amorphous-phase HfO<sub>2</sub>, reaction Hf-O + H2 → Hf-H + H-O of one molecule with one Hf-O bond, one 1.92 Å bond in a 113° Hf–O–Hf bridge, selected for low TS energy, attacked Hf center bearing 7 O, leaving O shared by 2 Hf, evaluated prior to the molecule's arrival by r²SCAN+rVV10 (remark: a learned potential made the glass) => net charge on the attacked Hf by Bader partitioning 2.59 e, AIM charge on the departing oxygen atom -1.23 e
amorphous-phase HfSiO<sub>4</sub>, reaction Hf-O + H2O → Hf-OH + H-O of one molecule with one Hf-O bond, at one 1.87 Å bond picked for a low product, with the attacked Hf bonded to 6 O, and the leaving O to 2 Hf at an angle of 149° to the bond, before the molecule comes by r²SCAN+rVV10 (remark: a learned potential made the glass) => net charge on the attacked Hf by Bader partitioning 2.62 e, AIM charge on the departing oxygen atom -1.22 e
amorphous-phase Hf<sub>2</sub>Si<sub>2</sub>O<sub>5</sub>N<sub>2</sub>, reaction Hf-O + HF → Hf-F + H-O of one molecule with one Hf-O bond, at one 2.04 Å bond picked for a low transition state, with the attacked Hf bonded to 2 N and 3 O, and the leaving O to 3 Hf at angles of 100° and 143° to the bond, with the molecule beside it, before it reacts by r²SCAN+rVV10 (remark: a learned potential made the glass) => net charge on the attacked Hf by Bader partitioning 2.56 e, AIM charge on the departing oxygen atom -1.28 e, q<sub>Bader</sub>(F of the molecule) -0.82 e, transferred-H Bader charge 0.78 e